Simulation summary

HSE06 gives the N-for-O substitution in amorphous Ga-Zn oxide with 1 Ga to every 1 Zn (at an O site originally bonded to Ga at 1.84 Å, Ga at 1.86 Å, Zn at 1.94 Å) (remark: a learned potential made the glass; not checked against measurements, and a related check on crystals missed; a single hole may be bound too weakly; one site in one model) a correlation energy U including structural relaxation of 0.63 eV.
HSE06 predicts that interstitial H near the interface of amorphous ZrO2 on amorphous Al2O3 (3.3 Å into the amorphous ZrO2 from interface 1, bonded to 1 O at charge +1, bonded to 2 Zr at charge -1) (remark: one site in one model; this method missed its lab check) has an effective U for charge state 0 of -3.87 eV.
DD-PBE0 gives interstitial O in amorphous InGaZnO4 (at a site where it rests at charge 0 as a peroxide ion, with O bonded to Ga at 1.84 Å, In at 2.18 Å, and O bonded to Zn at 1.98 Å, Zn at 2.02 Å) (remark: a learned potential made the glass; not checked against measurements, and a related check on crystals missed; a single hole may be bound too weakly; one site in one model) a correlation energy U including structural relaxation of -0.71 eV.
HISS gives a C vacancy near the interface of SiO2 on the polar faces of 4H-SiC (1.3 Å into the 4H-SiC from interface 1, the Si face, (0001), of 4H-SiC against SiO2, at a site bonded to 4 Si) (remark: one site in one model; includes a wider rearrangement of the stack; the same calculation in HSE06 missed its lab check) an effective U for charge state -1 of -0.34 eV.
r2SCAN gives an interstitial O$_{2}$ molecule in amorphous In-Ga-Zn oxide (In:Ga:Zn = 1:1:4) (at a site beside a void where it rests at charge 0 as a triplet O2 molecule, with O bonded to no metal, and O bonded to no metal) (remark: a learned potential made the glass; not checked against measurements, and a related check on crystals missed; one site in one model; in a larger cell the conduction band may take its electrons) a correlation energy U including structural relaxation of 0.47 eV.
r2SCAN gives oxygen vacancy (V_O) in the vicinity of the Al$_{2}$O$_{3}$/GaN(0001) interface (3.1 Å into the amorphous Al2O3 from interface 1, the Ga face, (0001), of GaN against Al2O3, at a site bonded to 3 Al) (remark: one site in one model; not converged with the cell's size; a lower structure may be missing; the same calculation in HSE06 missed its lab check) an effective U for charge state +1 of -0.33 eV.
r2SCAN gives a peroxide-type STH defect (q = +2) in a-InGaZnO (In/Ga/Zn = 5/1/3) (on atoms within a few Å of an O site at the top of the valence band, originally bonded to Zn at 1.98 Å, Ga at 1.99 Å, Zn at 2.16 Å, In at 2.16 Å) (remark: a learned potential made the glass; not checked against measurements, and a related check on crystals missed; a single hole may be bound too weakly; one site in one model; the holes would rather be in the valence band) a correlation energy U including structural relaxation of 0.08 eV.
TASK predicts that a threefold-coordinated Ga atom with one dangling bond and three N neighbours, near the interface between SiO$_{2}$ and the polar faces of GaN (0.6 Å into the GaN from interface 1, the Ga face, (0001), of GaN against SiO2) (remark: one site in one model; the same calculation in HSE06 failed its lab check on Si and SiC) has an effective U for charge state 0 of 0.92 eV.
HSE06 gives an interstitial O$_{2}$ molecule in amorphous In-Ga-Zn oxide (In:Ga:Zn = 2:1:1) (at a site beside a void where it rests at charge 0 as a triplet O2 molecule, with O bonded to no metal, and O bonded to Zn at 2.38 Å, In at 2.63 Å) (remark: a learned potential made the glass; not checked against measurements, and a related check on crystals missed; one site in one model) a correlation energy U including structural relaxation of -0.25 eV.
HISS predicts that a peroxide-type STH defect (q = +2) in a-InGaZnO (In/Ga/Zn = 4/2/3) (on atoms within a few Å of an O site at the top of the valence band, originally bonded to Zn at 1.91 Å, In at 2.11 Å, In at 2.12 Å) (remark: a learned potential made the glass; not checked against measurements, and a related check on crystals missed; a single hole may be bound too weakly; one site in one model) has a correlation energy U including structural relaxation of 0.04 eV.
HISS gives oxygen vacancy near the a-Al$_{2}$O$_{3}$/a-SiO$_{2}$ interface (0.5 Å into the amorphous SiO2 from interface 1, at a site bonded to 1 Al + 1 Si) (remark: one site in one model; the same calculation in HSE06 missed its lab check) an effective U for charge state +1 of -1.26 eV.
TASK gives a singly coordinated O bonded to one Al near the a-Al$_{2}$O$_{3}$/monolayer MoS$_{2}$ interface (0.3 Å into the amorphous Al2O3 from interface 2) (remark: one site in one model; a nearby site is lower; a lower state of another sort isn't counted; includes a wider rearrangement of the stack; the carrier is trapped on other atoms nearby; not converged with the cell's size; the same calculation in HSE06 missed its lab check) an effective U for charge state 0 of -0.58 eV.
HISS predicts that amorphous gallium zinc oxide (Ga:Zn = 2:1 in atomic ratio) with interstitial oxygen (at a site where it rests at charge 0 as a peroxide ion, with O bonded to Ga at 1.85 Å, Ga at 1.97 Å, and O bonded to Zn at 2.03 Å, Ga at 2.13 Å) (remark: a learned potential made the glass; not checked against measurements, and a related check on crystals missed; a single hole may be bound too weakly; one site in one model) has a correlation energy U including structural relaxation of -2.16 eV.
HISS predicts that O interstitial near the amorphous Al$_{2}$O$_{3}$/amorphous InGa$_{3}$Zn$_{2}$O$_{8}$ interface (0.9 Å into the amorphous InGa3Zn2O8 from interface 2, bonded to 1 Al + 1 Ga + 1 O at charge +2, bonded to 1 Ga + 1 In + 1 Zn at charge -2) (remark: one site in one model; the same calculation in HSE06 missed its lab check) has an effective U for charge state +1 of -0.43 eV.
HISS gives O_i defect in amorphous In-Ga-Zn oxide, cation ratio In:Ga:Zn = 2:3:1 (at a site where it rests at charge 0 as a peroxide ion, with O bonded to Ga at 1.91 Å, In at 2.13 Å, and O bonded to Zn at 2.05 Å, In at 2.25 Å, In at 2.62 Å) (remark: a learned potential made the glass; not checked against measurements, and a related check on crystals missed; a single hole may be bound too weakly; one site in one model) a correlation energy U including structural relaxation of -0.67 eV.
HISS predicts that a V_Si defect near SiO$_{2}$-covered Si(001) (model 3) (8.8 Å into the Si from interface 2, at a site bonded to 4 Si) (remark: one site in one model; the defect moves or rebonds away from this site; the same calculation in HSE06 missed its lab check) has an effective U for charge state 0 of 0.62 eV.
HSE06 predicts that oxygen vacancy near the a-Al$_{2}$O$_{3}$/a-InGaZn$_{4}$O$_{7}$ interface (2.2 Å into the amorphous InGaZn4O7 from interface 1, at a site bonded to 4 Zn) (remark: one site in one model; a lower structure may be missing; this method missed its lab check) has an effective U for charge state +1 of -0.58 eV.
r2SCAN gives O_i defect in amorphous In-Ga-Zn oxide, cation ratio In:Ga:Zn = 4:1:1 (at a site where it rests at charge 0 as a peroxide ion, with O bonded to In at 2.10 Å, In at 2.37 Å, and O bonded to In at 2.23 Å, In at 2.28 Å) (remark: a learned potential made the glass; not checked against measurements, and a related check on crystals missed; a single hole may be bound too weakly; one site in one model; a lower form of another sort isn't counted) a correlation energy U including structural relaxation of -0.67 eV.
HISS predicts that oxygen vacancy (V_O) in the vicinity of the Al$_{2}$O$_{3}$/Al$_{0.25}$Ga$_{0.75}$N(0001) interface (2.9 Å into the amorphous Al2O3 from interface 2, the N face, (000-1), of Al0.25Ga0.75N against Al2O3, at a site bonded to 3 Al) (remark: one site in one model; includes a wider rearrangement of the stack; a lower structure may be missing; the same calculation in HSE06 missed its lab check) has an effective U for charge state +1 of -0.68 eV.
HSE06 gives N_O in amorphous In-Ga-Zn-O (In:Ga:Zn = 1:2:1) (at an O site originally bonded to Ga at 1.95 Å, Ga at 1.98 Å, Zn at 2.03 Å, In at 2.16 Å) (remark: a learned potential made the glass; not checked against measurements, and a related check on crystals missed; a single hole may be bound too weakly; one site in one model) a correlation energy U including structural relaxation of -1.03 eV.
HISS predicts that an interstitial O$_{2}$ molecule in amorphous In-Ga-Zn oxide (In:Ga:Zn = 5:1:6) (at a site beside a void where it rests at charge 0 as a triplet O2 molecule, with O bonded to Zn at 2.41 Å, and O bonded to Zn at 2.44 Å, Zn at 2.47 Å) (remark: a learned potential made the glass; not checked against measurements, and a related check on crystals missed; one site in one model) has a correlation energy U including structural relaxation of 0.78 eV.
HISS predicts that a single nitrogen vacancy near the interface of fully strained Al$_{0.25}$Ga$_{0.75}$N on (0001)-oriented GaN (0.9 Å into the GaN from interface 2, the N face, (000-1), of GaN against Al0.25Ga0.75N, at a site bonded to 1 Al + 3 Ga) (remark: one site in one model; the same calculation in HSE06 missed its lab check) has an effective U for charge state +2 of -0.16 eV, an effective U for charge state +1 of 2.81 eV and an effective U for charge state 0 of 0.16 eV.
TASK predicts that an O vacancy near the interface of amorphous HfO2 on amorphous InGaZn4O7 (2.0 Å into the amorphous InGaZn4O7 from interface 2, at a site bonded to 1 Ga + 1 In + 2 Zn) (remark: one site in one model; the defect moves or rebonds away from this site; includes a wider rearrangement of the stack; not converged with the cell's size; a lower structure may be missing; the same calculation in HSE06 missed its lab check) has an effective U for charge state +1 of -1.79 eV.
TASK predicts that interstitial H near the interface of Si$_{0.75}$Ge$_{0.25}$ strained to Si(001) (4.1 Å into the Si0.75Ge0.25 from interface 1, bonded to 1 Ge + 1 Si at charge +1, bonded to 1 Si at charge -1) (remark: one site in one model; the same calculation in HSE06 missed its lab check) has an effective U for charge state 0 of -0.34 eV.